Calculated properties

## Ga2BN2P (space group Imm2, orthorhombic), +1% uniaxial strain parallel to [001]
N12 results
volume: 11.4 Å³ per atom

## Na2CuGaF6 (space group C2/m)
r²SCAN results
remark: without LO-TO splitting
top optical phonon: 567 cm⁻¹

## Al6PdCa (space group P4/mmm, tetragonal), -0.8% (001) biaxial strain
MACE-MPA-0 (machine-learned potential) results
volume: 19.3 Å³ per atom

## GaV2C MAX phase, +1.5% (0001) biaxial strain
MS-PBEl results
volume: 12.0 Å³ per atom

## Hf2PtSe6 (space group P-3m1)
LDA results
remark: doubtful: it includes the strain energy of another functional's geometry
energy of formation: -1.01 eV per atom

## AlGa4AsSb4 (space group R3m, rhombohedral)
PBEsol results
bulk modulus: 54 GPa

## magnesium carbonate (MgCO3) (space group P321, trigonal), +2% uniaxial strain parallel to [0001]
B1WC results
computed smallest direct gap: 6.900 eV

## AlInAg2Te2Se2 (space group P1, triclinic)
evGW0@PBEsol results
computed smallest direct gap: 1.304 eV